DFT results

Crystal  Space group  Method  Hill-averaged shear modulus GH [GPa]  Polycrystalline Young's modulus (Hill) [GPa]  Highest Γ-point phonon frequency of the simulation cell [cm-1]  νH  Aggregate compressional wave velocity VP [km s⁻¹]  Transverse sound velocity vt of the polycrystalline aggregate [km s⁻¹]
WMo2NbC4  Imm2  MACE-MPA-0 (machine-learned potential)  152.0  404.1  590.2  0.329  7.697  3.882